Simulation summary

r²SCAN+rVV10 run on (101) surface of α-cristobalite SiO2 with 4.9 Q³ silanols/nm², gain peak (mostly the O-H stretch of hydrogen-bonded OH bonded to Si) in the infrared difference spectrum (after less before, reacting groups only, field normal to the surface, 20 cm-1 line width) of the step Ta-O-H* + HfCl4 → Ta-O-HfCl3* + HCl (earlier: TaCl5 binds at O-H and loses Cl as HCl, then H2O replaces the grafted group's Cl with OH, releasing HCl (four times)), supercell cross-section 1.6 nm² (remark: not checked against measurements; the product may have lower forms) finished: infrared intensity gained (per cell, as that of one line of the same height) = 200 km/mol
r²SCAN+rVV10 run on bare Mo(110), gain peak (mostly the umbrella of CH3 bonded to three Mo) in the infrared difference spectrum (after less before, reacting groups only, field normal to the surface, 20 cm-1 line width) of the step InMe3 → InMe2* + Me*, 1.1 nm² cell (remark: not checked against measurements; the product may have lower forms) finished: infrared intensity gained (per cell, as that of one line of the same height) = 9.6 km/mol
r²SCAN+rVV10 run on β-Si3N4(0001) with 6.0 NH2 and 6.0 NH per nm², gain peak (mostly the antisymmetric C-H stretch of CH2 bonded to two C) in the infrared difference spectrum (after less before, reacting groups only, field normal to the surface, 20 cm-1 line width) of the step Ru(chd)(CO)3 → Ru(chd)(CO)2* + CO (chd = 1,3-cyclohexadiene), 1.5 nm² cell (remark: not checked against measurements; the product may have lower forms) finished: infrared intensity gained (per cell, as that of one line of the same height) = 13 km/mol
r²SCAN+rVV10 run on clean Si(001)-2×1, gain peak (mostly the antisymmetric N-H stretch of NH2 bonded to Ge) in the infrared difference spectrum (after less before, reacting groups only, field normal to the surface, 20 cm-1 line width) of the step NH3(g) → NH2* + H* (at neighbouring atoms of two dimers in one row (bare Ge and bare Ge)), 2.4 nm² cell (remark: not checked against measurements; the product may have lower forms) finished: infrared intensity gained (per cell, as that of one line of the same height) = 2.2 km/mol